First-principles data

r2SCAN gives trigonal ScPd2Ga2Sn in P-3m1, trigonal a λ at the reflectance dip of 390 nm and a reflectance R(λ_dip) of 41 %.
r2SCAN predicts that Er3Co11B4 in P6/mmm has a B local moment (4f moments not included) of -0.03 μB.
r2SCAN gives cubic HfZrFeIr in F-43m, cubic a modulus of the Hf atomic spin moment with SO coupling of 0.23 μB, a modulus of the Zr atomic spin moment with SO coupling of 0.25 μB, a modulus of the Fe atomic spin moment with SO coupling of 1.88 μB, a modulus of the Ir atomic spin moment with SO coupling of 0.17 μB and a net μ_spin (SOC) of 1.06 μB per formula unit.
r2SCAN gives tetragonal MoZnGa2 in I4/mmm, tetragonal a Vzz(Mo) of -10.1 ×10²¹ V/m², an EFG asymmetry (Mo) of 0.00, an absolute value of the nuclear quadrupole coupling constant of molybdenum of 5.37 MHz, a highest nuclear quadrupole resonance frequency of molybdenum of 1.61 MHz, a Vzz(Zn) of 7.38 ×10²¹ V/m² and an EFG asymmetry (Zn) of 0.00.
r2SCAN predicts that orthorhombic RhPt6Ge in Fmmm, orthorhombic has a mean imaginary dielectric constant ε₂ due to interband transitions at wavelengths of 800 to 2500 nm of 83.
r2SCAN gives orthorhombic LaAgZn2Al in Imm2, orthorhombic a number of electrons in occupied 3d states per Zn atom of 10, a centroid of the occupied Zn 3d PDOS (EF = 0) of -7.31 eV, a number of electrons in occupied 3p states per Al atom of 2.9 and a centroid of the occupied Al 3p PDOS (EF = 0) of -2.15 eV.
r2SCAN gives tetragonal Ag2AuSiS4 in I-42m, tetragonal (remark: metallic, and in good metals electrons carry most of the heat) a Pugh's ratio B/G of 4.10, a longitudinal sound velocity vL of 4.08 km/s, a speed of sound (transverse waves) of 1.75 km/s, an average sound velocity of 1.98 km/s, a θD of 212 K and a minimal lattice thermal conductivity (k_min) of 0.55 W/mK.
r2SCAN gives trigonal HfNb3Cr8 in P3m1, trigonal an elastic stiffness constant C11 of 340 GPa, an elastic stiffness constant C12 of 180 GPa, an elastic stiffness constant C13 of 151 GPa, an elastic stiffness constant C33 of 290 GPa, an elastic stiffness constant C44 of 40.1 GPa and an elastic stiffness constant C14 of -0.2 GPa.
r2SCAN predicts that tetragonal Ba2BiO4 in I4/mmm, tetragonal has a Ba 5d projected DOS at the Fermi level (states/eV per Ba atom) of 0.014, a Bi 6s projected DOS at the Fermi level (states/eV per Bi atom) of 0.19, a Bi 6p projected DOS at the Fermi level (states/eV per Bi atom) of 0.042 and an O 2p projected DOS at the Fermi level (states/eV per O atom) of 0.11.
r2SCAN+U gives Sr2CrMoO6 in C2/m a mean Bader charge on strontium atoms of 1.63 e, a mean Bader charge on chromium atoms of 1.91 e, a mean Bader charge on molybdenum atoms of 2.61 e and a mean Bader charge on oxygen atoms of -1.30 e.
r2SCAN+rVV10 gives rhombohedral CsK2Au3Bi2 in R-3m, rhombohedral an electron effective mass of 0.21 mₑ.
r2SCAN+U predicts that rhombohedral NiAuO2 in R-3m, rhombohedral has a ratio of absorption cross-section to particle volume for a small sphere suspended in water at wavelengths of 400 to 700 nm of 12 μm²/μm³ and a ratio of absorption cross-section to particle volume for a small sphere suspended in water at wavelengths of 700 to 1350 nm of 25 μm²/μm³.
r2SCAN predicts that hexagonal SrPd3AgAu in P-6m2, hexagonal has a mean atomic volume of 19.6 Å³/atom.
r2SCAN gives orthorhombic Ca3Pd4Sb4 in Immm, orthorhombic a worst-axis ρ0λ of 37.0 ×10⁻¹⁶ Ω m².
r2SCAN predicts that La2Pd3AgSb4 in P-4m2 has an unscreened intraband plasma energy of 3.34 eV, a minimum principal-axis bare plasma energy ħω_p,min of 2.97 eV, an energy of the lowest plasmon mode of 13.77 eV, a solar-weighted absorptance of an optically thick sample of 47 %, a visible light transmittance of a 10 nm film of 25 % and a hyperbolic window width of 0.00 eV.
r2SCAN gives rhombohedral Rb2Na(CO3)2 in R-3m, rhombohedral a Vzz(Rb) of 5.37 ×10²¹ V/m², an EFG asymmetry (Rb) of 0.00, an absolute value of the nuclear quadrupole coupling constant of rubidium of 17.3 MHz, a highest nuclear quadrupole resonance frequency of rubidium of 8.66 MHz, a Vzz(Na) of 0.60 ×10²¹ V/m² and an EFG asymmetry (Na) of 0.00.